DFT (r2SCAN) run on Mn1 Rh1 Se3 Tl1 [P63mc] finished: largest atomic moment = 4.13 μB, magnetisation = 0.00 T, lead of parallel spins over the best other order = -132 meV per magnetic atom
r²SCAN+U run on K1 Ni1 O4 Ru1 [P-1] finished: density = 4.46 g/cm³, energy above competing phases = 6 meV/atom
DFT (r2SCAN) run on Cd1 O4 Tl2 [Fd-3m] finished: formation energy = -0.91 eV/atom
DFT-PBE run on B6 Ni1 Sc2 [Pmma] finished: shear modulus = 158 GPa, Young's modulus = 374 GPa
DFT (r2SCAN) run on Ba1 Ru1 Sb2 Zn1 [P4/nmm] finished: formation energy = -0.57 eV/atom
r²SCAN+rVV10 run on Ag2 Cs2 Hf1 Te4 [C222] finished: formation energy = -0.91 eV/atom
hybrid DFT (HSE06) run on Sr2MgO2Cl2 [P21/m] finished: computed least direct gap = 5.09 eV
DFT (r2SCAN) run on Re1 Ru2 Ta1 [Fm-3m] finished: magnetic moment = 0.74 μB/atom